Task: estimate the DFT (r2SCAN) result for Sr<sub>2</sub>Ni<sub>2</sub>Zn<sub>15</sub> [R-3m].
Answer: real part ε<sub>1</sub> of the complex permittivity for 633 nm light -13 and imaginary part of the relative permittivity at 633 nm 21